Computed values

compound & system & theory & remark & energy relative to the polar orthorhombic Pca2_1 phase [meV per formula unit] \\
\hline
antipolar orthorhombic (Pbca) HfO2 with Y on 6.25% of the cation sites and W on 3.12% of the cation sites & stress-free, one quasi-random Hf29Y2WO64 cell & HSE06 on r2SCAN+rVV10 geometries & not checked against measurements & -12.6 \\
aluminum- and tungsten-codoped HfO$_{2}$, space group Pbcn (No. 60), cation-site fractions 6.25% Al and 3.12% W & unstressed, disorder represented by a single Hf$_{29}$Al$_{2}$WO$_{64}$ quasirandom cell & PBEsol & not checked against measurements & 25.9 \\
monoclinic HfO$_{2}$ (P21/c) alloyed with Y and V at 9.38% and 9.38% of the metal sites, respectively & unstressed, disorder represented by a single Hf$_{26}$Y$_{3}$V$_{3}$O$_{64}$ quasirandom cell & r2SCAN & not checked against measurements & -25.7 \\
antipolar Pbca phase of HfO$_{2}$ with Ca and W substituted on 6.25% and 6.25% of the cation sites, respectively & unstressed, disorder represented by a single Hf$_{28}$Ca$_{2}$W$_{2}$O$_{64}$ quasirandom cell & LDA & not checked against measurements & -16.9 \\
tetragonal P42/nmc ZrO$_{2}$ co-doped with La on 3.12% of cation sites and Cl on 1.56% of anion sites & unstressed, disorder represented by a single Zr$_{31}$LaO$_{63}$Cl quasirandom cell & r2SCAN+rVV10 & this method missed its lab check & 40.2 \\
t-HfO$_{2}$ (space group P42/nmc) with 3.12% Ca on cation sites, 1.56% compensating V_O and 3.12% uncompensated V_O, each per O site & unstressed, disorder represented by a single Hf$_{31}$CaO$_{61}$ quasirandom cell & r2SCAN+rVV10 & this method missed its lab check; the tetragonal cell is distorted, and is tetragonal only on average & 47.5 \\
ZrO$_{2}$ in the tetragonal P42/nmc phase with 3.12% magnesium and 6.25% tantalum substitution on the cation sublattice & unstressed, disorder represented by a single Zr$_{29}$Ta$_{2}$MgO$_{64}$ quasirandom cell & r2SCAN+rVV10 & this method missed its lab check & 26.7 \\
antipolar orthorhombic (Pbca) ZrO2 with K on 6.25% of the cation sites and compensating vacancies on 4.69% of the O sites & stress-free, one quasi-random Zr30K2O61 cell & LDA & not checked against measurements; a more distorted form of the stress-free polar phase is lower & -22.7 \\
tetragonal P42/nmc ZrO$_{2}$ co-doped with Al on 3.12% of cation sites and H on 1.56% of anion sites & unstressed, disorder represented by a single Zr$_{31}$AlO$_{63}$H quasirandom cell & r2SCAN+rVV10 & this method missed its lab check & 14.7 \\
t-phase Hf$_{0.5}$Zr$_{0.5}$O$_{2}$ (P42/nmc) with 6.25% Ho (cation-site basis) and 1.56% compensating O vacancies (O-site basis) & unstressed, disorder represented by a single Hf$_{15}$Zr$_{15}$Ho$_{2}$O$_{63}$ quasirandom cell & r2SCAN & the same calculation in r2SCAN+rVV10 missed its lab check & 24.9 \\
antipolar Pbca phase of Hf$_{0.5}$Zr$_{0.5}$O$_{2}$ with 6.25% cation-site Sc and 3.12% anion-site H substitution & unstressed, disorder represented by a single Hf$_{15}$Zr$_{15}$Sc$_{2}$O$_{62}$H$_{2}$ quasirandom cell & r2SCAN+rVV10 & not checked against measurements & -12.6 \\
t-phase Hf$_{0.5}$Zr$_{0.5}$O$_{2}$ (P42/nmc) with 6.25% K (cation-site basis) and 4.69% compensating O vacancies (O-site basis) & unstressed, disorder represented by a single Hf$_{15}$Zr$_{15}$K$_{2}$O$_{61}$ quasirandom cell & PBEsol & the same calculation in r2SCAN+rVV10 missed its lab check; a more distorted form of the stress-free polar phase is lower; the tetragonal cell is distorted, and is tetragonal only on average & -53.3 \\
monoclinic (P21/c) HfO2 with Al on 3.12% of the cation sites and P on 3.12% of the cation sites & stress-free, one quasi-random Hf30AlPO64 cell & HSE06 on r2SCAN+rVV10 geometries & not checked against measurements; a more distorted form of the stress-free polar phase is lower & -71.0 \\
monoclinic ZrO$_{2}$, space group P21/c, doped with sodium (6.25% of cation sites) and containing 4.69% compensating oxygen vacancies & unstressed, disorder represented by a single Zr$_{30}$Na$_{2}$O$_{61}$ quasirandom cell & PBEsol & not checked against measurements & -54.3 \\
calcium- and molybdenum-codoped HfO$_{2}$, space group Pbcn (No. 60), cation-site fractions 3.12% Ca and 3.12% Mo & unstressed, disorder represented by a single Hf$_{30}$CaMoO$_{64}$ quasirandom cell & r2SCAN & not checked against measurements & 12.2 \\